Calculated properties

According to optB88-vdW, trigonal Ti2Ta3Nb3C4 (P3m1, #156) (-1.5% uniaxial deformation along [0001]) has a strain energy per atom of 3.411 meV per atom and a σ (uniaxial, tension positive) of -5.670 GPa.
At the GGA-PBEsol level, orthorhombic Sr2PbO4 (strontium orthoplumbate) (Pbam, #55) (-1.5% uniaxial deformation along [100]) shows a strain energy per atom of 1.797 meV per atom and a σ (uniaxial, tension positive) of -2.288 GPa.
At the GGA-PBE level, antifluorite rubidium selenide ((110)-plane biaxial strain: +2.4%) shows a strain energy per atom of 3.533 meV per atom and a ⟨σ∥⟩ (tension positive) of 0.533 GPa.
According to MACE-MPA-0 (machine-learned potential), triclinic MnAlO3 (P-1, #2) ((001)-plane biaxial strain: -2.4%) has a strain energy per atom of 13.52 meV per atom and a ⟨σ∥⟩ (tension positive) of -9.289 GPa.
According to GGA-PBE, BeZnS2 (P3m1) (+3% biaxial strain in the (0001) plane, other dimensions held) has a strain energy per atom of 16.17 meV per atom and a ⟨σ∥⟩ (tension positive) of 4.870 GPa.
At the GGA-PBEsol level, cubic Al3GaAs4 (P-43m, #215) ((111)-plane biaxial strain: +1.5%) (remark: doubtful: it includes the strain energy of another functional's geometry) shows a strain energy per atom of 8.886 meV per atom.
According to SevenNet-0 (machine-learned potential), a sheet of SnO (tin monoxide) (biaxial in-plane strain ε = +4%) has a strain energy per atom of 23.71 meV per atom and a mean in-plane 2D stress (positive = tensile) of 2.330 N/m.
According to MACE-MPA-0 (machine-learned potential), monoclinic Mn2AlSb (P21, #4) (+1% uniaxial deformation along [001]) has a strain energy per atom of 0.595 meV per atom and a σ (uniaxial, tension positive) of 1.238 GPa.